First-principles data

MgHgSn2P4 [I-4], Eu on Hg's site / r2SCAN+rVV10 with HSE06 band edges / transition level above valence band (+1/0): 0.41 eV / transition level below conduction band (+1/0): 0.94 eV
Ca3Al2P4 [C2/c], Ca on Al's site / r2SCAN with HSE06 band edges (remark: further charges may be stable) / unpaired electrons (charge 0): 1 / unpaired electrons (charge -1): 0.00
ordered AgGa$_{0.5}$Al$_{0.5}$S$_2$ (1 1 0) [I$\bar{4}$, #82], outermost layer S, subsurface AgAl and, on the other side, outermost layer S, subsurface AgGa / r²SCAN / mean surface energy: 0.52 J/m² / mean tensile surface stress averaged over directions: 0.5 N/m
calcium pyrotantalate (Ca$_2$Ta$_2$O$_7$) [C2/m, #12], (1 1 0) surface, outermost layer O, subsurface O and Ca, from the bulk band edges / r²SCAN / electron affinity: 2.31 eV
wurtzite-stannite Cu$_2$MgSiSe$_4$ (0 1 0), outermost layer 2 Se, subsurface 2 Cu, from the bulk band edges / r²SCAN / ionization potential: 5.04 eV
Mg$_2$VN$_3$ [Cmc2$_1$, #36], magnesium-site aluminum / HSE (remark: further charges may be stable) / transition level above valence band (+1/0): 2.34 eV / transition level below conduction band (+1/0): 0.71 eV
MgNi$_2$Bi$_4$ (0 1 1) [Cmcm, #63], outermost layer MgBi (out of MgBi$_2$), subsurface Bi (out of MgBi$_2$) and Ni / r2SCAN+rVV10 / tensile surface stress averaged over directions: 0.1 N/m
AgMgF$_3$ (01$\bar{1}$2) [R$\bar{3}$c, #167], outermost layer AgF, subsurface F, from the bulk band edges / HSE / electron affinity: 3.25 eV